Crystal; Case; Functional; Shortest adsorbate–surface C–Y distance [Å]; Shortest adsorbate–surface O–Y distance [Å]; Shortest adsorbate–surface C–O distance [Å]; Largest Δd(C-O) on adsorption [Å]
CO2 on the clean bixbyite Y2O3(111) surface; 0.52 intact molecules per nm²; r2SCAN+rVV10; 2.66; 2.36; 1.37; 0.101